DFT results

## amorphous HfO2 with 6.7 OH/nm², reaction C5H7O2* + H2O → Hacac + OH* at a full inhibitor layer of acetylacetone (enol) (bound by Hacac + OH* → C5H7O2* + H2O; 3.3 per nm²), supercell area of 1.19 nm²
ωB97M-V//r²SCAN+rVV10 results
remark: r2SCAN+rVV10 missed its lab check on layers' densities and losses; a lower path may exist; one patch of a glass that a learned potential made; the saddle may be that of another motion
ΔE‡ (from the adsorbed state): 1.99 eV
TS energy relative to separated reactants: 1.08 eV

## (0001) surface of wurtzite CoO bearing 5.7 bridging OH groups per square nanometre, representing cobalt native oxide, reaction O-H* + Ru(tmm)(CO)3 → O-Ru(CO)3(tmm·H)* (Ru(tmm)(CO)3 = tricarbonyl(trimethylenemethane)ruthenium) at a full inhibitor layer of aniline (bound by aniline + OH* → C6H6N* + H2O; 3.6 per nm²), supercell area of 1.40 nm²
HSE06-D3(BJ)//r²SCAN+rVV10 results
remark: not checked against measurements; from a constrained structure, not a true saddle; the true top may be higher
TS energy relative to separated reactants: 2.51 eV
ΔE‡ (from the adsorbed state): 3.20 eV
TS energy on the inhibited surface relative to that on the uninhibited surface, each at its best site: 2.14 eV

## (101) face of α-cristobalite (SiO2) bearing 4.9 NH2 groups per square nanometer, MoOCl4 adsorbed, supercell area of 1.63 nm²
r²SCAN+rVV10 results
remark: not checked against measurements; the slab has a lower form; the surface is metastable, as it has a lower form
adsorption energy for molecular (undissociated) adsorption, negative if favourable: -1.28 eV

## bare Ru(0001), reaction [C2H2O2]H* + RuO4 → [C2H2O2]ORuO2(OH)* at a full inhibitor layer of acetic acid (bound by AcOH → C2H3O2* + ½ H2; 7.6 per nm²), 1.57 nm² cell, gas at 10 Pa
transition-state theory on r²SCAN+rVV10 results
remark: not checked against measurements; each molecule is taken to wait as the bound ion; from a constrained structure, not a true saddle; the adsorbed precursor is ionized, so this holds only at about one per cell; with estimated vibrations
log10 of the forward prefactor in s⁻¹ at 250 °C, with the adsorbed state as the initial state: 10.9
log10(k/s⁻¹) from the adsorbed state at 250 °C: -1.4

## native copper oxide modeled as Cu2O(100) with 5.6 bridging OH nm⁻², reaction O-H* + HfCl4 → O-HfCl3* + HCl at a full inhibitor layer of bis(dimethylamino)dimethylsilane (bound by SiMe2(NMe2)2 + H* → SiC4H12N* + C2H7N; 1.4 per nm²), less one molecule per cell,, 10 Pa gas pressure, 1.43 nm² cell
transition-state theory on optB88-vdW//r²SCAN+rVV10 results
remark: not checked against measurements; from a constrained structure, not a true saddle; the true top may be higher; with estimated vibrations
activation energy for reaction out of the adsorbed state from the Arrhenius equation at 250 °C: 0.64 eV
log10(k/s⁻¹) from the adsorbed state at 250 °C: 7.0
log10 of the reaction probability per impingement at T = 250 °C: 0.0

## clean Co(0001) surface, reaction C2H5O* → C2H4O + H* at a full inhibitor layer of ethanol (bound by EtOH → C2H5O* + ½ H2; 5.4 per nm²), supercell area of 1.47 nm²
r²SCAN+rVV10 results
Bader charge of the reacting C atom at the transition state: 0.51 e
Bader charge of the reacting O atom at the transition state: -1.17 e
Bader charge of the reacting H atom at the transition state: -0.14 e

## pristine TiN(100), reaction RuCpEt(CO)2 → Ru(C5H5)(CO)2* + Et* (RuCpEt(CO)2 = dicarbonyl(cyclopentadienyl)(ethyl)ruthenium), 10 Pa gas pressure, 1.16 nm² cell
transition-state theory on rev-vdW-DF2//r²SCAN+rVV10 results
remark: this method missed its lab check on sticking probabilities; a structure isn't fully relaxed
activation energy for reaction out of the adsorbed state from the Arrhenius equation at 250 °C: 1.23 eV
log10(k/s⁻¹) from the adsorbed state at 250 °C: 3.4
log10 of the reverse rate constant in s⁻¹ at 250 °C: -2.6
log10 of the reaction probability per impingement at T = 250 °C: -4.0

## clean Cu(100) surface, reaction C4H9S* → C4H9* + S* at a full inhibitor layer of butanethiol (bound by BuSH → C4H9S* + ½ H2; 5.9 per nm²), supercell area of 1.01 nm²
transition-state theory on optB88-vdW//r²SCAN+rVV10 results
remark: r2SCAN+rVV10 missed its lab check on layers' densities and losses; the loss may only thin the layer; the product can fall back, so it assumes a further step that takes 1 s; the products may lie far above their lowest places; with estimated vibrations
log10 of the net rate per site in s⁻¹ at 150 °C, for this reaction in the absence of competing ones: -4.9
log10 of the net rate per site in s⁻¹ at 250 °C, for this reaction in the absence of competing ones: -4.0
log10 of the net rate per site in s⁻¹ at 350 °C, for this reaction in the absence of competing ones: -3.3
log10 of the net rate per site in s⁻¹ at 450 °C, for this reaction in the absence of competing ones: -2.9

## OH-terminated a-MoO3 (4.1 OH/nm²) as a model for molybdenum native oxide, reaction O-H* + RuCp2 → O-Ru(C5H5)* + CpH (RuCp2 = bis(cyclopentadienyl)ruthenium), supercell area of 1.46 nm²
rev-vdW-DF2//r²SCAN+rVV10 results
remark: not checked against measurements; one patch of a glass that a learned potential made
reaction energy from the separated reactants to the separated products: 0.86 eV

## clean W(110) surface, reaction [C4H12NSi]* + MoCp2H2 → H* + [C4H12NSi]MoH(C5H5)2* (MoCp2H2 = bis(cyclopentadienyl)dihydridomolybdenum) at a full inhibitor layer of bis(dimethylamino)dimethylsilane (bound by SiMe2(NMe2)2 → SiC4H12N* + C2H6N*; 1.3 per nm²), 10 Pa gas pressure, 1.48 nm² cell
transition-state theory on rev-vdW-DF2//r²SCAN+rVV10 results
remark: not checked against measurements; from a constrained structure, not a true saddle; with estimated vibrations
log10(k/s⁻¹) from the adsorbed state at 250 °C: -12.6

## native-oxide model for ruthenium consisting of a disordered RuO2 layer on Ru(0001) with 3.8 OH per square nanometre, tetrakis(ethylmethylamido)hafnium adsorbed, supercell area of 1.57 nm²
r²SCAN+rVV10 results
remark: a lower, reacted state exists; includes a change of the surface's moments; includes a rearrangement of the surface; one patch of a glass that a learned potential made
minimum interatomic distance between Hf of the adsorbed molecule and O of the substrate surface: 2.17 Å
minimum interatomic distance between N of the adsorbed molecule and Ru of the substrate surface: 2.02 Å
adsorption-induced elongation of the molecule's longest-stretched Hf-N bond: 18 %
Q_Bader(adsorbate): 0.94 e

## amorphous Al2O3 with 7.2 OH/nm², reaction O-[C8H11O2Si]* + MoCl5 → O-MoCl4* + [C8H11O2Si]Cl at a full inhibitor layer of trimethoxy(phenyl)silane (bound by SiPh(OMe)3 + H* → SiC8H11O2* + CH4O; 1.8 per nm²), less one molecule per cell,, 10 Pa gas pressure, 1.11 nm² cell
transition-state theory on r²SCAN+rVV10 results
remark: not checked against measurements; an unconfirmed saddle; one patch of a glass that a learned potential made; the slab has a lower form; with estimated vibrations
log10 of the forward prefactor in s⁻¹ at 400 °C, with the adsorbed state as the initial state: 13.2
log10(k/s⁻¹) from the adsorbed state at 400 °C: 3.6

## hydroxylated hexagonal La2O3(0001), with 10.0 OH per nm², tetrakis(dimethylamido)hafnium adsorbed on a full inhibitor layer of butanethiol (bound by BuSH + OH* → C4H9S* + H2O; 5.8 per nm²), less one molecule per cell,, 1.20 nm² cell, gas at 10 Pa
transition-state theory on optB88-vdW//r²SCAN+rVV10 results
remark: not checked against measurements; the slab has a lower form; the surface has many forms, and lower ones may exist; with estimated vibrations
log10 θeq of the intact molecule at 250 °C, neglecting reactions: -6.4

## amorphous Si3N4 with surface densities of 4.3 NH2 and 4.3 NH per nm², reaction N-H* + Rh(acac)3 → N-Rh(acac)2* + Hacac (Rh(acac)3 = tris(acetylacetonato)rhodium), supercell area of 2.33 nm²
optB88-vdW//r²SCAN+rVV10 results
remark: r2SCAN+rVV10 missed its lab check on barriers; a lower path may exist; its edge-sharing tetrahedra may be unusually reactive; one patch of a glass that a learned potential made; the slab has a lower form
ΔE‡ (from the adsorbed state): 1.53 eV
TS energy relative to separated reactants: 0.29 eV

## Mo(110), with half a layer of O in threefold hollows (2×1), reaction MoO2Cl2 → MoO2Cl* + Cl* at a full inhibitor layer of (dimethylamino)trimethylsilane (bound by SiMe3(NMe2) → SiC3H9* + C2H6N*; 1.1 per nm²), less one molecule per cell,, 1.82 nm² cell, gas at 10 Pa
transition-state theory on r²SCAN+rVV10 results
remark: not checked against measurements; an unconfirmed saddle; the product can fall back, so it assumes a further step that takes 1 s; with estimated vibrations
log10 of the net rate per site in s⁻¹ at 250 °C, for this reaction in the absence of competing ones: -1.6
log10 of the net rate per site in s⁻¹ at 400 °C, for this reaction in the absence of competing ones: -1.4
log10 of the net rate per site in s⁻¹ at 550 °C, for this reaction in the absence of competing ones: -1.3

## dimerized Ge(100)-(2×1) surface saturated with one H atom per dimer atom, reaction Ge-H* + MoO2Cl2 → Ge-MoO2Cl* + HCl, supercell area of 1.28 nm²
r²SCAN+rVV10 results
H–Cl separation at the saddle point for the bond that forms: 1.53 Å
Mo–Ge separation at the saddle point for the bond that forms: 2.74 Å
dTS(Ge–H) of the bond cleaved in the reaction: 1.93 Å
lower bound on the saddle-point imaginary frequency: 399 cm^-1

## Si0.5Ge0.5(100)(2×1) at 1 ML H coverage (one H on each dimer atom), reaction Ge-H* + SiH3Cl → Ge-Cl* + SiH4, supercell area of 1.22 nm²
r²SCAN+rVV10 results
remark: not checked against measurements; one random arrangement of the alloy
ΔE_rxn (separated reactants → adsorbed products): -0.07 eV
reaction energy from the separated reactants to the separated products: 0.09 eV
ΔE_des (gaseous product): 0.16 eV

## bare Rh(111), reaction Ru(EtCp)2 → Ru(EtCp)* + EtCp* (Ru(EtCp)2 = bis(ethylcyclopentadienyl)ruthenium) at a full inhibitor layer of butanethiol (bound by BuSH → C4H9S* + ½ H2; 7.0 per nm²), less one molecule per cell,, 0.99 nm² cell, gas at 10 Pa
transition-state theory on optB88-vdW//r²SCAN+rVV10 results
remark: not checked against measurements; a surface atom is drawn up, over an unknown barrier; from a constrained structure, not a true saddle; its electronic state is in doubt; r2SCAN+rVV10's magnetism here may be an artefact; the reference layer relaxed to a lower form; with estimated vibrations
log10(k/s⁻¹) from the adsorbed state at 250 °C: -38.0

## Mo(PhEt)2-exposed amorphous TiO2 (4.1 OH·nm⁻²) carrying O-Mo(PhEt)(PhEt·H)* from reaction with O-H*, reaction Mo(PhEt)(PhEt·H)* + H2 → MoH(PhEt)* + PhEt·H2, supercell area of 1.46 nm²
HSE06-D3(BJ)//r²SCAN+rVV10 results
remark: not checked against measurements; a lower path may exist; one patch of a glass that a learned potential made; other bonds change too; the precursor's own reaction is doubtful
ΔE‡ (from the adsorbed state): 0.85 eV
TS energy relative to separated reactants: 0.73 eV

## bare tetragonal W2N(001), of the β-Mo2N type, reaction HfCl4 → HfCl3* + Cl* at a full inhibitor layer of (dimethylamino)trimethylsilane (bound by SiMe3(NMe2) → SiC5H14N* + ½ H2; 2.0 per nm²), less one molecule per cell,, 1.46 nm² cell, gas at 10 Pa
transition-state theory on rev-vdW-DF2//r²SCAN+rVV10 results
remark: not checked against measurements; its electronic state is in doubt; the product can fall back, so it assumes a further step that takes 1 s; the slab has a lower form; with estimated vibrations
log10 of the net rate per site in s⁻¹ at 150 °C, for this reaction in the absence of competing ones: -3.1
log10 of the net rate per site in s⁻¹ at 250 °C, for this reaction in the absence of competing ones: -2.3
log10 of the net rate per site in s⁻¹ at 350 °C, for this reaction in the absence of competing ones: -1.8

## bare WC(0001) with W termination, reaction [C4H12NSi]* + Hf(NMe2)4 → NMe2* + [C4H12NSi]Hf(NMe2)3* (Hf(NMe2)4 = tetrakis(dimethylamido)hafnium) at a full inhibitor layer of (dimethylamino)trimethylsilane (bound by SiMe3(NMe2) → SiC4H12N* + CH3*; 1.1 per nm²), supercell area of 0.88 nm²
rev-vdW-DF2//r²SCAN+rVV10 results
remark: not checked against measurements; from a constrained structure, not a true saddle
TS energy relative to separated reactants: 2.57 eV
ΔE‡ (from the adsorbed state): 3.46 eV

## bare W(110) versus hydroxylated hexagonal La2O3(0001), with 10.0 OH per nm², initial uptake of tetrakis(dimethylamido)hafnium with no inhibitor, at 10 Pa precursor
transition-state theory on r²SCAN+rVV10 (no better than guessing on published processes) results
remark: this method missed its lab check on sticking probabilities; first steps on ideal surfaces, not a film's selectivity; the slab has a lower form; this approach missed its lab check on selectivity; uptake on W(110) may be too high
log10[uptake rate on W(110) / uptake rate on La2O3] at 150 °C: 0.0
log10[uptake rate on W(110) / uptake rate on La2O3] at 250 °C: 0.0
log10[uptake rate on W(110) / uptake rate on La2O3] at 350 °C: 0.0

## amorphous WO3 slab with 4.1 OH per nm², standing in for the native oxide on W, on which O-H* + MoCl5 → O-MoCl4* + HCl has taken place, H2 adsorbed, supercell area of 1.46 nm²
transition-state theory on rev-vdW-DF2//r²SCAN+rVV10 results
remark: not checked against measurements; one patch of a glass that a learned potential made; the precursor's own reaction is doubtful
log10 of the first-order rate constant for molecular desorption in s⁻¹ at 150 °C: 12.0
log10 of the first-order rate constant for molecular desorption in s⁻¹ at 250 °C: 11.9
log10 of the first-order rate constant for molecular desorption in s⁻¹ at 350 °C: 11.8
log10 of the first-order rate constant for molecular desorption in s⁻¹ at 450 °C: 11.7

## Si(110), with one H on each top Si atom, reaction Si-H* + Hf(MeCp)2Me(OMe) → Si-Hf(MeCp)2Me* + MeOH (Hf(MeCp)2Me(OMe) = methoxo(methyl)bis(methylcyclopentadienyl)hafnium), 1.25 nm² cell, gas at 10 Pa
transition-state theory on ωB97M-V//r²SCAN+rVV10 results
remark: r2SCAN+rVV10 missed its lab check on sticking probabilities; a lower path may exist; the saddle may be that of another motion; with estimated vibrations
log10(k/s⁻¹) from the adsorbed state at 250 °C: -10.0